Computed values

When the (100) surface of Sr4SbTe2Cl (I4/mmm) (13.0 Å film) is calculated with hybrid DFT (HSE06), the surface energy γ is 0.31 J/m^2.

When In3NP2 (Imm2) is calculated with DFT (r2SCAN), the calculated HOMO-LUMO energy gap ΔEHL is 0.000 eV.

When Bi3Sb2Te2 (C2/m) is calculated with PET-MAD-S 1.6 (machine-learned potential), the G_VRH is 11.67 GPa, the Hill-averaged Young's modulus is 30.63 GPa, the νH is 0.312, the polycrystalline longitudinal sound velocity is 2.391 km/s, the vt (polycrystal) is 1.249 km/s and the θD from elastic constants is 126.3 K.

When the neutral nitrogen interstitial in Ca2Mg3Zn (P63/mmc) (36-atom cell, from the pure elements) is calculated with r2SCAN+D4, the E_form is -1.19 eV.

We ran rVV10 on Ti substituting for Zr in ZrTe3 (P21/m) (1 in 8) and found that its energy of substitution is 0.95 eV.

We ran MGGAC on sodium substituting for indium in corundum-type In2S3 (1 in 12) and found that its net spin magnetisation per cell is 2.016 μB and its largest atomic spin magnetic moment is 0.344 μB.

We ran DFT (r2SCAN) on the (11-20) surface of La2YSc (R3m) (7.0 Å film) and found that its mean density of states in a window of roughly ±0.2 eV centred on EF is 1.554 states/eV per atom.

When SiGe3C4 (Cm) is calculated with DFT (r2SCAN), the V/N is 11.5 Å³/atom.